Calculated properties

La3YLu2O9 (P3m1, No. 156), +1.5% strain along [0001], no Poisson relaxation by MACE-MPA-0 (machine-learned potential) => E(ε) − E(0) 1.570 meV per atom, uniaxial tensile stress (negative in compression) 2.244 GPa
magnesium fluorotitanate (MgTiF6) (P-31c, No. 163), under uniaxial strain of +1.5% in the [0001] direction by PET-MAD-S 1.6 (machine-learned potential) => E(ε) − E(0) 0.843 meV per atom, uniaxial tensile stress (negative in compression) 1.498 GPa
NiPtAg4Cu10 (Pm, No. 6), under uniaxial strain of -3% in the [001] direction by SevenNet-l3i5 (machine-learned potential) => E(ε) − E(0) 6.091 meV per atom, uniaxial tensile stress (negative in compression) -4.751 GPa
K2TeBrCl5 (I4mm, No. 107), under uniaxial strain of -1.2% in the [100] direction by PET-OMat-S (machine-learned potential) => E(ε) − E(0) 0.235 meV per atom, uniaxial tensile stress (negative in compression) -0.186 GPa